DFT results

Q: What does DFT-HSE06 give for the (10-10) surface of Na3Ba3AsSb2 in P-62m (14.4 Å film)?
A: The average nearest-neighbor distance ⟨d_NN⟩ is 3.253 Å, the film thickness measured between the outermost atomic centers is 13.07 Å and the shortest nearest-neighbor distance is 3.146 Å.

Task: estimate the DFT-PBEsol result for a (11-20) film of Ag3Al (about 9 Å thick, with Au for the outermost Ag).
Answer: average nearest-neighbor distance ⟨d_NN⟩ 2.648 Å, thickness between the outermost atoms 7.511 Å and distance from a substituent to the closest unsubstituted atom of the slab 2.531 Å

Q: What does DFT-PBEsol give for a (110)-oriented surface of TiFe2Rh in F-43m (8.3-Å-thick slab) (remark: doubtful)?
A: The average nearest-neighbor distance ⟨d_NN⟩ is 2.477 Å, the film thickness measured between the outermost atomic centers is 6.317 Å and the shortest nearest-neighbor distance is 2.414 Å.

Task: estimate the DFT-r2SCAN result for the (11-20) surface of Pb4SnS4Te in R3m (4.2 Å film).
Answer: average nearest-neighbor distance ⟨d_NN⟩ 2.724 Å, film thickness measured between the outermost atomic centers 2.319 Å and shortest nearest-neighbor distance 2.614 Å

Q: What does DFT-r2SCAN give for a (100)-oriented surface of Mg2LaZn2 in I4/mmm (8.6-Å-thick slab)?
A: The average nearest-neighbor distance ⟨d_NN⟩ is 2.730 Å, the film thickness measured between the outermost atomic centers is 6.430 Å and the shortest nearest-neighbor distance is 2.489 Å.

Task: estimate the DFT-r2SCAN result for a (100)-oriented surface of Sc3AsTe in P21/m (19.2-Å-thick slab).
Answer: average nearest-neighbor distance ⟨d_NN⟩ 2.785 Å, film thickness measured between the outermost atomic centers 18.31 Å and shortest nearest-neighbor distance 2.672 Å

Q: What does DFT-HSE06 give for a (100)-oriented surface of ordered Hg0.5Zn0.5Se in Pna21 (10.7-Å-thick slab)?
A: The average nearest-neighbor distance ⟨d_NN⟩ is 2.470 Å, the film thickness measured between the outermost atomic centers is 8.996 Å and the shortest nearest-neighbor distance is 2.354 Å.

Q: What does DFT-r2SCAN give for a (110)-oriented surface of Zn2CdS3 in Cmc21 (17.5-Å-thick slab)?
A: The average nearest-neighbor distance ⟨d_NN⟩ is 2.342 Å, the film thickness measured between the outermost atomic centers is 15.91 Å and the shortest nearest-neighbor distance is 2.239 Å.